First-principles data

DFT (r2SCAN) predicts that the (101) monoclinic LiZnAlS₃ surface (P2₁, No. 4) has an ionisation energy of 6.39 eV.
r2SCAN+U predicts that the (100) monoclinic BaMn(PO₄)₂ surface (C2/m, No. 12) has a γ_surf of 0.91 J/m2.
r2SCAN+rVV10 gives cubic Mg₂Sn₃Se₅S₃ (P2₁3, No. 198) a modulus of elasticity in shear of 25 GPa and an elastic modulus (E) of 65 GPa.
DFT (r2SCAN) gives the (001) tetragonal Ta₁₆Ru₇ surface (I4/mmm, No. 139) (remark: on (001), next to Ru) a dissociation barrier of adsorbed H₂ (r2SCAN) of 0.13 eV, a H₂ dissociation TS energy (r2SCAN) of -0.57 eV and a r2SCAN dissociative adsorption energy of H₂ (adjacent fragments) of -0.85 eV.
the study of a defect (r2SCAN, against HSE06's band edges) predicts that H in an interstitial position in trigonal Sm₆Ge₂RuS₁₄ (P3, No. 143) has an E_f(defect) at EF = (EV + EC)/2 for the most favorable chemical potentials of 1.16 eV.
r2SCANh predicts that triclinic Y₄Bi₄Sn₆RuWO₂₈ (P1, No. 1) has a calculated band gap with SOC of 1.45 eV, a ρ of 7.58 g cm⁻³ and a signed distance to the hull of all other phases (positive above) of 49 meV per atom.
DFT (r2SCAN) predicts that the (211) surface of IrCd4 (Im-3m) has a γ_surf of 0.97 J/m2.
DFT (r2SCAN) gives the (111) surface of Na2O2 (I41/acd) a γ_surf of 0.54 J/m2.
r2SCAN+U gives CaCrO4 (I41/amd) a modulus of elasticity in shear of 31 GPa and an elastic modulus (E) of 83 GPa.
DFT (r2SCAN) gives CdGa35Al3N39 (R3) a ΔEf of -0.67 eV per atom.
DFT (r2SCAN) gives the (100) cubic Mg₁₃In₄Al₁₂ surface (I4̄3m, No. 217) a γ_surf of 0.68 J/m2.
hybrid DFT (HSE06) predicts that triclinic Ca₃Ge₇Si₅O₂₇ (P1, No. 1) has a calculated smallest direct band-gap energy Eg,dir of 5.56 eV, a calculated band gap with SOC of 5.54 eV, a ρ of 4.05 g cm⁻³ and a signed distance to the hull of all other phases (positive above) of 60 meV per atom.